First-principles data

- Ti4Mo3 [Cm], at 15 GPa: LDA average DOS within approximately ±0.2 eV of the Fermi level 1.124 states/eV per atom
- Nb7Ru [Im-3m], uniaxially strained by +4.5% along [001]: r2SCAN average DOS within approximately ±0.2 eV of the Fermi level 1.019 states/eV per atom, strain energy E_s 21.16 meV per atom, uniaxial stress (tension positive) 9.111 GPa
- Ca5Au4Mg [P4/mmm]: MS-B86bl average DOS within approximately ±0.2 eV of the Fermi level 0.652 states/eV per atom
- bcc silver, uniaxially strained by +1.2% along [001]: optB88-vdW average DOS within approximately ±0.2 eV of the Fermi level 0.280 states/eV per atom, mean magnitude of the group velocity on the Fermi surface 13.92 10⁵ m/s
- CaAuLi3 [I4mm]: HSE12+SOC average DOS within approximately ±0.2 eV of the Fermi level 0.372 states/eV per atom
- VMo5Si2 [P-4m2], on the lattice of VMo5Ge2: r²SCAN+rVV10 average DOS within approximately ±0.2 eV of the Fermi level 0.488 states/eV per atom
- MoRuCoAl [Pmmm]: PBEsol average DOS within approximately ±0.2 eV of the Fermi level 0.622 states/eV per atom, mean magnitude of the group velocity on the Fermi surface 3.838 10⁵ m/s, DOS spin polarization near E_F 41.01 %, G_H 87.23 GPa, Hill-averaged Young's modulus 233.2 GPa, largest atomic spin magnetic moment 1.191 Bohr magnetons
- InBiS2 [C2/m]: r2SCAN average DOS within approximately ±0.2 eV of the Fermi level 0.134 states/eV per atom